{"formula": "amorphous InGaZnO4 generated with a cooling rate of 3 K/ps", "case": "O atom (bonded to 1 Ga and 3 Zn; 3.02 Å from the defect) at interstitial H (charge -1; as H on metal; nearest metals Zn at 1.6 Å, Zn at 1.9 Å, In at 2.5 Å, Zn at 2.7 Å and In at 2.8 Å)", "xc": "HSE06 on r2SCAN geometries", "remark": "such values missed their lab check; a learned potential made the glass; usually not the lowest form at this charge; includes a lasting rearrangement of the glass", "¹⁷O quadrupolar coupling constant C_Q [MHz]": -3.17}